First-principles data

Crystal & Space group & Method & Volume per atom [Å³ per atom] \\
\hline
Fe$_{5}$Co & P2/m, no. 10 & PBEsol & 11.0 \\
HfSSe & Cm, no. 8 & r2SCAN+D3(BJ) & 23.8 \\
Ca$_{3}$Ag$_{3}$AsSb$_{2}$ & P$\bar{6}$2m, no. 189 & PET-OMat-S (machine-learned potential) & 24.3 \\
HfMo$_{3}$ & Immm, no. 71 & HSE06 & 16.6 \\
MgSnP2O8 & C2/m & r²SCAN & 11.3 \\
Fr$_{3}$Bi & Fm$\bar{3}$m, no. 225 & PBEsol & 51.6 \\
ScPd4ZnInGa & Immm & r²SCAN & 15.9 \\
K$_{2}$Na$_{2}$HgAs$_{2}$ & R$\bar{3}$m, no. 166 & PET-MAD-S 1.6 (machine-learned potential) & 33.5 \\